{"formula": "MgPd14Sb", "sg": "P4/mmm", "case": "In_Pd (site 1 of 5), 1 in 28", "xc": "PBEsol", "electronic density of states near the Fermi level (within about 0.4 eV) [states/eV per atom]": 1.034}
{"formula": "Ti2Ta2Zn(010) surface", "sg": "Fmmm", "case": "6.5 Å film", "xc": "MACE-MPA-0 (machine-learned potential)", "surface energy [J/m²]": 1.7}
{"formula": "Pt4Ag", "case": "(101)-cut slab, about 10 Å thick ({531} on the underlying cubic axes), with Rh for the outermost Pt", "xc": "PBEsol", "remark": "doubtful", "net spin moment [Bohr magnetons per atom]": 0.0}
{"formula": "K2NaCrF6", "sg": "Fm-3m", "case": "Sn substituting for Cr, 1 in 4", "xc": "LDA", "net magnetic moment of the simulation cell (spin only) [μB]": 10, "maximum site-projected spin moment [μB]": 2.958}
{"formula": "In7P6As", "sg": "R3m", "case": "S_P (site 6 of 6), 16.7% S", "xc": "HSE06", "calculated gap between the highest occupied and lowest unoccupied levels [eV]": 0.000}
{"formula": "Rh5Cu(101) surface", "sg": "P4/mmm", "case": "10.4 Å film", "xc": "r²SCAN+SOC", "electronic density of states near the Fermi level (within about 0.2 eV) [states/eV per atom]": 1.413}
{"formula": "Ba3MnNb2O9", "sg": "P-3m1", "case": "V_O[0] (next to 1 Mn and 1 Nb), 30-atom cell", "xc": "PBEsol", "net magnetic moment of the simulation cell (spin only) [μB]": 8, "maximum site-projected spin moment [μB]": 4.045}
{"formula": "Mg7AgSi4", "sg": "P-1", "case": "close pair", "xc": "HSE06", "electronic density of states near the Fermi level (within about 0.4 eV) [states/eV per atom]": 0.222}